Task: estimate the DFT (r2SCAN) result for CdAsP (I212121) (remark: signs depend on the cell's orientation).
Answer: Pockels coefficient (r63) 0.56 pm/V, Pockels coefficient (r41) 0.23 pm/V and Pockels coefficient (r52) 0.03 pm/V

Task: estimate the r2SCAN+U result for BaLaCrO4 (I4mm).
Answer: rms displacement at 298 K (O, c) 0.088 Å and rms displacement at 298 K (O, perpendicular to c) 0.094 Å

Task: estimate the DFT (r2SCAN) result for orthorhombic YPdGa intermetallic (Pnma, no. 62).
Answer: highest phonon frequency 210 cm-1, mean phonon frequency 129 cm-1, Debye temperature of the mean phonon frequency 247 K, widest phonon gap 8 cm-1, zero point energy 24.0 meV/atom and isochoric specific heat at 298 K 0.272 J/(g K)

Task: estimate the r2SCAN with spin–orbit coupling result for free carriers (electrons) in orthorhombic dicadmium stannate (Pbam, no. 55).
Answer: highest power factor over relaxation time (300 K) 1.7 ×10¹⁰ W/(m K² s), highest power factor over relaxation time (600 K) 4.8 ×10¹⁰ W/(m K² s) and highest power factor over relaxation time (900 K) 8.6 ×10¹⁰ W/(m K² s)

Measurements on CaWO4 (I41/a) find a Debye temperature of 348.1 K (tetragonal, 295 K, from elastic constants, Hill average of single-crystal elastic constants).
Task: estimate the DFT (r2SCAN) result for scheelite-type calcium wolframate.
Answer: highest phonon frequency 931 cm-1, mean phonon frequency 375 cm-1, Debye temperature of the mean phonon frequency 719 K, widest phonon gap 328 cm-1, zero point energy 69.7 meV/atom and isochoric specific heat at 298 K 0.389 J/(g K)

Q: What does r2SCAN+rVV10 give for orthorhombic BaLaCuTe₃ (barium lanthanum copper telluride) (Pnma, no. 62)?
A: The rms displacement at 298 K (Ba, a) is 0.139 Å, the rms displacement at 298 K (Ba, b) is 0.098 Å, the rms displacement at 298 K (Ba, c) is 0.120 Å, the rms displacement at 298 K (La, a) is 0.100 Å, the rms displacement at 298 K (La, b) is 0.094 Å and the rms displacement at 298 K (La, c) is 0.116 Å.

Q: What does r2SCAN with spin–orbit coupling give for CuSnIrS4 (Imma) (remark: The undoped crystal's own electrons and holes change the coefficient by 10 μV/K or more up to 10¹⁹ per cm³ at 900 K, and the second set's often at heavier doping and lower temperature too. Those values hang on the gap, and on giving electrons and holes the same relaxation time. r2SCAN usually makes a gap too narrow. HSE06 gives these bands a gap of 1.54 eV)?
A: The undoped Seebeck coefficient with scattering by density of states (600 K) is -754 μV/K and the undoped Seebeck coefficient with scattering by density of states (900 K) is -520 μV/K.

Q: What does r2SCAN+rVV10 give for orthorhombic C₂H₈B₂F₆LiNO (Cmcm, no. 63)?
A: The mean on site force constant (F) is 227 N/m.

Q: What does r2SCAN with spin–orbit coupling give for Ba2CaGa2P4 (C2/m) (remark: The undoped crystal's own electrons and holes change the coefficient by 10 μV/K or more up to 10¹⁹ per cm³ at 600 K and up to 10²⁰ at 900 K, and the second set's often at heavier doping and lower temperature too. Those values, of which some even have their sign reversed, hang on the gap, and on giving electrons and holes the same relaxation time. r2SCAN usually makes a gap too narrow. HSE06 gives these bands a gap of 0.86 eV)?
A: The undoped carriers of each sign (300 K) is 2.5e+15 per cm³, the undoped carriers of each sign (600 K) is 9.6e+17 per cm³ and the undoped carriers of each sign (900 K) is 9.3e+18 per cm³.

Task: estimate the DFT (r2SCAN) result for cubic Y₂Rh₆BC (Fm3̄m, no. 225).
Answer: rms displacement along one axis at 298 K (Y) 0.070 Å, rms displacement along one axis at 298 K (Rh) 0.068 Å, rms displacement along one axis at 298 K (B) 0.075 Å and rms displacement along one axis at 298 K (C) 0.074 Å

Q: What does r2SCAN with spin–orbit coupling give for holes in monoclinic SrSnGeO₅ (C2/c, no. 15)?
A: The Seebeck coefficient at 900 K (doping 1e+18 per cm³) is 792 μV/K, the Seebeck coefficient at 900 K (doping 1e+19 per cm³) is 594 μV/K, the Seebeck coefficient at 900 K (doping 1e+20 per cm³) is 395 μV/K and the Seebeck coefficient at 900 K (doping 1e+21 per cm³) is 193 μV/K.

Task: estimate the r2SCAN with spin–orbit coupling result for monoclinic AuBS₂ (C2/c, no. 15).
Answer: undoped conductivity over relaxation time (best conducting, 900 K) 0.0013 ×10¹⁸ per Ω m s, undoped conductivity over relaxation time (second, 900 K) 0.00080 ×10¹⁸ per Ω m s and undoped conductivity over relaxation time (third, 900 K) 0.00041 ×10¹⁸ per Ω m s